DFT results

M-gadolinium niobate | DFT-r2SCAN | mean spins with what they induce (Gd): 7 μB
CuGe2P3 in Imm2 | DFT-r2SCAN | colour CIELAB (L*): 72 | colour CIELAB (a*): 1 | colour CIELAB (b*): -2 | colour CIELAB (C*): 2
MgAg3Sn2 in Cmcm | DFT-r2SCAN | electrons per atom (filled shells, Ag 4d): 9.8 | band centre from the Fermi level (filled shells, Ag 4d): -5.27 eV | electrons per atom (filled shells, Sn 5s): 1.7 | band centre from the Fermi level (filled shells, Sn 5s): -7.18 eV | electrons per atom (filled shells, Sn 5p): 3.0 | band centre from the Fermi level (filled shells, Sn 5p): -3.13 eV
NdHg in Pm-3m | DFT-r2SCAN | site moments without 4f moments (Nd): 0.22 μB | site moments without 4f moments (Hg): 0.03 μB
Sc2Ru2Al in Immm | DFT-r2SCAN (remark: metallic, and in good metals electrons carry most of the heat) | bulk over shear modulus: 3.82 | longitudinal sound speed: 5.45 km/s | transverse sound speed: 2.40 km/s | mean sound speed: 2.71 km/s | Debye temperature: 310 K | minimum lattice thermal conductivity: 0.84 W/(m K)
Pd8InBi2 in Immm | DFT-r2SCAN | absorption of a small sphere in water (400 to 700 nm): 20 μm²/μm³ | absorption of a small sphere in water (700 to 1350 nm): 4.4 μm²/μm³
Sr4AsPCl2 in P2/m | r2SCAN+rVV10 | formation energy: -2.0 eV/atom
Eu2O2(SO4) (europium oxysulfate) in C2/c | DFT-r2SCAN | interband ε2 (3 eV): 0.27 | interband ε2 (5 eV): 0.05
C10H11MnO3 in P2_1/m | r2SCAN+rVV10 | electron mass (along b): 6.4 m_e | electron mass (at 10° from [101]): 9.5 m_e | electron mass (at 15° from [10−1]): 12 m_e
CsPb2GaCl8 in P-1 | r2SCAN+rVV10 | electrons per atom (filled shells, Cs 5p): 6.0 | band centre from the valence band top (filled shells, Cs 5p): -6.17 eV | electrons per atom (filled shells, Pb 6s): 2.0 | band centre from the valence band top (filled shells, Pb 6s): -5.83 eV | electrons per atom (filled shells, Pb 6p): 1.2 | electrons per atom (filled shells, Ga 4s): 0.9
FeZn4 in I4/m | DFT-r2SCAN | field gradient Vzz (Fe): -1.77 ×10²¹ V/m² | field gradient's asymmetry (Fe): 0.00 | field gradient Vzz (Zn): 2.88 ×10²¹ V/m² | field gradient's asymmetry (Zn): 0.79 | quadrupole coupling size (Zn): 8.49 MHz | highest NQR line (Zn): 2.33 MHz
In3Sn in P4/mmm | DFT-r2SCAN | colour CIELAB (L*): 95 | colour CIELAB (a*): 0.00 | colour CIELAB (b*): 0.00 | colour CIELAB (C*): 1
Ba5P4 in Cmce | r2SCAN+rVV10 | mean Bader basin volume (Ba): 28.6 Å³ | mean Bader basin volume (P): 36.9 Å³
Ca3ScHf2As6 in C2/m | DFT-r2SCAN | electrons per atom (filled shells, Sc 3d): 1.7 | electrons per atom (filled shells, Hf 5d): 2.7 | electrons per atom (filled shells, As 4s): 1.7 | band centre from the Fermi level (filled shells, As 4s): -10.09 eV | electrons per atom (filled shells, As 4p): 4.3 | band centre from the Fermi level (filled shells, As 4p): -1.97 eV
Zn5Ga7 in C2/m | DFT-r2SCAN | mean Bader basin volume (Zn): 14.9 Å³ | mean Bader basin volume (Ga): 17.1 Å³
FrAsP2O8 in P-3 | DFT-r2SCAN | hole mass (in the ab plane): 5.8 m_e | hole mass (along c): 2.5 m_e
YVO4 (yttrium orthovanadate) in I4_1/amd | DFT-HSE06 | theoretical band gap: 4.5 eV; vs lab value: band gap = 3.7 eV (host lattice of activated phosphor)
Y2ZnGe in P2_1/m | DFT-r2SCAN | shear modulus: 48.3 GPa | Young's modulus: 119 GPa | Poisson ratio: 0.23 | density: 5.62 g/cm³ | hydrostatic bulk modulus: 74.1 GPa | universal anisotropy index: 0.46
MgGa2TeO6 in C2/c | DFT-r2SCAN | bulk modulus: 108 GPa
Cr2MnGa in Imm2 | DFT-HSE06 | theoretical band gap: 0.0 eV
Ta4C2SbP in P-6m2 | DFT-r2SCAN | interband ε2 (3 eV): 15 | interband ε2 (5 eV): 13
LiAgSr2Br6 in R3 | r2SCAN+rVV10 | volume: 30 Å³/atom
SrMnOSe in P21/m | DFT-r2SCAN | field gradient Vzz (Se): -5.58 ×10²¹ V/m² | field gradient's asymmetry (Se): 0.07
TiV2Se4 in C2/m | DFT-r2SCAN | volume: 20 Å³/atom
Ba3SrMg2Si4O14 in Cm | DFT-r2SCAN | electron density of states mass: 0.48 m_e | effective density of conduction states at 300 K: 8.2e+18 per cm³ | distance to the next conduction band: 0.99 eV | hole mass: 7.5 m_e | hole density of states mass: 10 m_e | effective density of valence states at 300 K: 8.1e+20 per cm³
Ge7Si25 in P1 | r2SCAN + SOC | r2SCAN gap with the coupling: 0.68 eV
Hf2TaInC2 in P6_3/mmc | DFT-r2SCAN | states at Fermi level with spin-orbit coupling: 0.22 per eV per atom
CaPd5Au7 in Imm2 | DFT-r2SCAN | mean Bader basin volume (Ca): 13.6 Å³ | mean Bader basin volume (Pd): 15.8 Å³ | mean Bader basin volume (Au): 19.9 Å³
CaMg2Ni9 in R-3m | DFT-r2SCAN | magnetisation: 0.29 T | spin polarisation at Fermi level: -50 %
C3H7ClN8 in P-1 | r2SCAN+rVV10 shifted to the HSE06 gap | refractive index at 589 nm (at 25° from b): 1.54 | refractive index at 589 nm (at 30° from a): 1.85 | refractive index at 589 nm (at 26° from c): 1.94
La3Ir2Pt2Ge4 in Immm | DFT-r2SCAN | electrons per atom (filled shells, Pt 5d): 9.0 | band centre from the Fermi level (filled shells, Pt 5d): -3.59 eV | electrons per atom (filled shells, Ge 4s): 1.3 | band centre from the Fermi level (filled shells, Ge 4s): -9.22 eV | electrons per atom (filled shells, Ge 4p): 2.9 | band centre from the Fermi level (filled shells, Ge 4p): -3.42 eV
InSe in Pnnm | r2SCAN+rVV10 | volume: 26 Å³/atom